First-principles data

Within r2SCAN+rVV10, a Ge-on-Sb substitution (Ge<sub>Sb</sub>) in SbFeO<sub>2</sub>F<sub>2</sub> (#15) (1 of 6 replaced) (remark: doubtful) is found to have a net spin magnetic moment per cell of 0.024 μ_B and a highest spin magnetic moment among all atomic sites of 4.084 μ_B.
Within r2SCAN-L, a Zr-on-Ta substitution (Zr<sub>Ta</sub>) in NaBa<sub>3</sub>TaO<sub>6</sub> (#167) (1 of 4 replaced) is found to have a net spin magnetic moment per cell of 1 μ_B and a highest spin magnetic moment among all atomic sites of 0.071 μ_B.
Neutral O in an interstitial position (O<sub>i</sub>) in Cs<sub>2</sub>InCrBr<sub>6</sub> (#225) (cell size N<sub>atoms</sub> = 30) was studied in r²SCAN (remark: not the ground state), where its net spin magnetic moment per cell equals 11 μ_B.
Within r2SCAN+rVV10, a C-on-N substitution (C<sub>N</sub>) (site 2 of 7) in Sc<sub>4</sub>Al<sub>3</sub>N<sub>7</sub> (#160) (x_C = 14.3%) (remark: doubtful) is found to have a net spin magnetic moment per cell of 0.070 μ_B and a highest spin magnetic moment among all atomic sites of 0.053 μ_B.
A Zr-on-Nb substitution (Zr<sub>Nb</sub>) (site 2 of 2) in Nb<sub>2</sub>MoO<sub>8</sub> (#1) (1 of 6 replaced) was studied in optB88-vdW (remark: doubtful), where its net spin magnetic moment per cell equals 0.054 μ_B and its highest spin magnetic moment among all atomic sites equals 0.009 μ_B.
A neutral Zn vacancy in CdZn2S3 (Imm2) (30-atom cell) was studied in vdW-DF-cx (remark: doubtful: the moment doesn't fit the electron count, so bands are partly filled on this k-mesh), where its net spin magnetic moment per cell equals 1.023 μ_B and its highest spin magnetic moment among all atomic sites equals 0.224 μ_B.
A neutral vacant Mn site (Va<sub>Mn</sub>) in Ca<sub>3</sub>MnNiO<sub>6</sub> (#167) (cell size N<sub>atoms</sub> = 44) was studied in EV93 (remark: not the ground state), where its net spin magnetic moment per cell equals 14.99 μ_B and its highest spin magnetic moment among all atomic sites equals 2.619 μ_B.
A P-on-S substitution (P<sub>S</sub>) (1-fold site) in BiSbOS<sub>2</sub> (#129) (x_P = 12.5%) was studied in PBEsol+SOC (remark: doubtful), where its net spin magnetic moment per cell equals 0.247 μ_B and its highest spin magnetic moment among all atomic sites equals 0.049 μ_B.
Within LDA, a neutral vacant Hf site (Va<sub>Hf</sub>) (site 1 of 2) in Hf<sub>3</sub>GeO<sub>8</sub> (#10) (cell size N<sub>atoms</sub> = 24) is found to have a net spin magnetic moment per cell of 4 μ_B and a highest spin magnetic moment among all atomic sites of 0.852 μ_B.
A neutral As interstitial in FeAsO4 (C2) (24-atom cell) was studied in HLE17, where its net spin magnetic moment per cell equals 1 μ_B and its highest spin magnetic moment among all atomic sites equals 3.931 μ_B.
A N-on-O substitution (N<sub>O</sub>) (site 1 of 2) in Ba<sub>2</sub>SrO<sub>3</sub> (#70) (1 of 12 replaced) was studied in GGA-PBEsol, where its net spin magnetic moment per cell equals 1 μ_B.
Within HISS, a neutral vacant vanadium site (Va<sub>V</sub>) in a sheet of TiV<sub>2</sub>Se<sub>6</sub> (cell size N<sub>atoms</sub> = 27) is found to have a net spin magnetic moment per cell of 3.411 μ_B and a highest spin magnetic moment among all atomic sites of 1.725 μ_B.
Within r2SCAN+rVV10, a neutral Br vacancy in Tl5Te2Br (I4/mcm) (32-atom cell) (remark: doubtful) is found to have a net spin magnetic moment per cell of 0.207 μ_B and a highest spin magnetic moment among all atomic sites of 0.014 μ_B.
Within r2SCAN+rVV10, neutral antisite Zr on the Hf sublattice (Zr<sub>Hf</sub>) in Hf<sub>2</sub>ZrFe<sub>4</sub>Ge<sub>4</sub> (#12) (cell size N<sub>atoms</sub> = 33) is found to have a net spin magnetic moment per cell of 25.99 μ_B and a highest spin magnetic moment among all atomic sites of 2.629 μ_B.
Within r²SCAN, neutral antisite Al on the As sublattice (Al<sub>As</sub>) in Ga<sub>2</sub>Al<sub>2</sub>P<sub>3</sub>As (#35) (cell size N<sub>atoms</sub> = 32) is found to have a net spin magnetic moment per cell of 2 μ_B and a highest spin magnetic moment among all atomic sites of 0.291 μ_B.
Within r²SCAN, a neutral V vacancy in BaV2O6 (C2/m) (27-atom cell) is found to have a net spin magnetic moment per cell of 3 μ_B and a highest spin magnetic moment among all atomic sites of 0.830 μ_B.
A neutral native Mn interstitial (Mn<sub>i</sub>) in MnZnF<sub>4</sub> (#30) (cell size N<sub>atoms</sub> = 24) was studied in r²SCAN (remark: not the ground state), where its net spin magnetic moment per cell equals 25 μ_B and its highest spin magnetic moment among all atomic sites equals 4.403 μ_B.
Within AM05, an As-on-S substitution (As<sub>S</sub>) (next to 3 Ba, 1 Ca and 2 Sr) in Ba<sub>2</sub>SrCaS<sub>4</sub> (#10) (1 of 16 replaced) is found to have a net spin magnetic moment per cell of 0.997 μ_B.
Within vdW-DF-C09, substitutional Li (Li<sub>C</sub>) in rhombohedral graphite (C) (#166) (1 of 64 replaced) (remark: doubtful: the moment doesn't fit the electron count, so bands are partly filled on this k-mesh) is found to have a net spin magnetic moment per cell of 2.443 μ_B and a highest spin magnetic moment among all atomic sites of 0.542 μ_B.
Within r²SCAN, a Se-on-F substitution (Se<sub>F</sub>) in BaZnCO<sub>3</sub>F<sub>2</sub> (#176) (1 of 12 replaced) is found to have a net spin magnetic moment per cell of 1 μ_B and a highest spin magnetic moment among all atomic sites of 0.517 μ_B.
Within r2SCAN+rVV10, a Cl-on-O substitution (Cl<sub>O</sub>) (site 1 of 4) in CoP<sub>2</sub>O<sub>7</sub> (#5) (1 of 21 replaced) is found to have a net spin magnetic moment per cell of 14 μ_B and a highest spin magnetic moment among all atomic sites of 3.249 μ_B.
Ag substituting for Pt in PtN2O2 (R-3m) (1 in 7) was studied in r²SCAN, where its net spin magnetic moment per cell equals 3 μ_B and its highest spin magnetic moment among all atomic sites equals 0.699 μ_B.
Within r²SCAN, a Rh-on-vanadium substitution (Rh<sub>V</sub>) in L12 VPd<sub>3</sub> (1 of 8 replaced) (remark: doubtful) is found to have a net spin magnetic moment per cell of 13.38 μ_B.
A Ni-on-Zn substitution (Ni<sub>Zn</sub>) in ZrTiZn<sub>4</sub> (#216) (1 of 16 replaced) was studied in SOGGA11 (remark: doubtful), where its net spin magnetic moment per cell equals 7.946 μ_B.
Within HSEsol, a Sb-on-Al substitution (Sb<sub>Al</sub>) in L12 Ni<sub>3</sub>Al (1 of 8 replaced) (remark: doubtful) is found to have a net spin magnetic moment per cell of 10.46 μ_B.
Within vdW-DF2, a Hg-on-Al substitution (Hg<sub>Al</sub>) in In<sub>2</sub>CrAlO<sub>6</sub> (#146) (1 of 4 replaced) is found to have a net spin magnetic moment per cell of 11 μ_B and a highest spin magnetic moment among all atomic sites of 2.756 μ_B.
Within r²SCAN, a Si-on-P substitution (Si<sub>P</sub>) in Na<sub>2</sub>ThP<sub>2</sub> (#164) (1 of 18 replaced) is found to have a net spin magnetic moment per cell of 1 μ_B and a highest spin magnetic moment among all atomic sites of 0.361 μ_B.
Within MVS, a neutral He interstitial in Sc6ReO12 (R-3) (38-atom cell) is found to have a net spin magnetic moment per cell of 1.998 μ_B and a highest spin magnetic moment among all atomic sites of 0.758 μ_B.
Bi substituting for Te (6-fold site) in Te4O9 (R-3) (1 in 8) was studied in r2SCAN+D3(BJ), where its net spin magnetic moment per cell equals 0.999 μ_B and its highest spin magnetic moment among all atomic sites equals 0.072 μ_B.
Neutral antisite Zn on the Sc sublattice (Zn<sub>Sc</sub>) in ScZnCrO<sub>4</sub> (#74) (cell size N<sub>atoms</sub> = 28) was studied in r2SCAN+rVV10 (remark: doubtful: the moment doesn't fit the electron count, so bands are partly filled on this k-mesh), where its net spin magnetic moment per cell equals 0.541 μ_B and its highest spin magnetic moment among all atomic sites equals 2.457 μ_B.
Cd substituting for V in BaV2P4O14 (P-1) (1 in 4) was studied in r²SCAN, where its net spin magnetic moment per cell equals 4.999 μ_B and its highest spin magnetic moment among all atomic sites equals 1.708 μ_B.
A neutral vacant Cs site (Va<sub>Cs</sub>) (site 1 of 2) in Cs<sub>3</sub>KCl<sub>4</sub> (#65) (cell size N<sub>atoms</sub> = 32) was studied in r²SCAN, where its net spin magnetic moment per cell equals 1 μ_B and its highest spin magnetic moment among all atomic sites equals 0.103 μ_B.